[DFT (PBEsol)] AgRuO4 (P-1): volume per atom = 12 Å^3/atom
[HSE03] Zn3Ag9Sr (C2/m), neutral O interstitial defect, 26-atom host supercell: mean density of states in a window of roughly ±0.4 eV centred on EF = 0.279 states/eV per atom
[DFT (PBEsol)] Pd7Rh (Fm-3m), Mn at the Rh position, 1 out of 4: ΔE_sub = -0.9 eV
[PBEsol+DMFT] Zr2Co12P7 (P-6), Sc substituting for Zr (18-fold site), 1 in 4: largest paramagnetic-state d-shell local moment at long times = 0.434 μ_B, max. instantaneous d moment = 1.448 μ_B